Simulation summary

With r2SCAN+rVV10, we obtain for H2O adsorbed on GaN(0001), with NH2 on three in four of the top Ga atoms and NH3 on the rest (coverage 0.95 per nm², intact) (remark: the slab has an unscreened polarization field) an E$_{def}$(surface) of 0.08 eV, an adsorbate deformation energy of 0.02 eV, an interaction energy between the deformed adsorbate and the deformed surface of -0.47 eV, a non-local van der Waals contribution to the adsorption energy of -0.08 eV, a ΔZPVE upon adsorption of 0.07 eV and a top harmonic vibrational wavenumber of the adsorbate of 3858 1/cm.
With RPBE ΔSCF on r2SCAN+rVV10 geometries, we obtain for a Cl atom (in ClH2Si; bonded to Si) of the adsorbed product of the step SiH2Cl2 → SiH2Cl* + Cl* on clean Mo(110) surface (θ = 0.89 nm⁻²) (remark: not checked against measurements; the product may have lower forms) a Cl 2p3/2 CLS vs. Si-bonded Cl in gas-phase SiH$_{2}$Cl$_{2}$ (WF of the adsorbate-free surface added) of -2.63 eV.
With GGA-PBEsol, we obtain for the band of the bend of NH bonded to two Si (the lower in wavenumber of 2 such; one mode per cell) at the reacting site after the step N-H* + SiH2I2 → N-SiH2I* + HI on β-Si$_{3}$N$_{4}$(0001) surface terminated with 6.0 NH$_{2}$ and 6.0 NH per nm² (1.5 nm² supercell) (remark: such values missed their lab check in r2SCAN+rVV10; the product may have lower forms) a vibrational frequency in the harmonic approximation of 959 1/cm.
With harmonic transition-state theory on RPBE//rev-vdW-DF2, we obtain for the reaction Ir(MeCp)(chd)* + O* → Ir(MeCp)* + cyclo[CH(O)CHCH2CH2CHCH]* on Ir(111) (chd: 1,3-cyclohexadiene) (remark: the path may rise further; only an estimate, as no saddle converged) a log10 of the site-normalized forward rate constant in s⁻¹ at unit coverages, 200 °C of 1.8, a log10 of the site-normalized forward rate constant in s⁻¹ at unit coverages, 300 °C of 3.9, a log10 of the site-normalized forward rate constant in s⁻¹ at unit coverages, 400 °C of 5.3 and a log₁₀(k_−1/s⁻¹), reverse step, per site with θ = 1 for each reacting adsorbate, T = 300 °C of -12.1.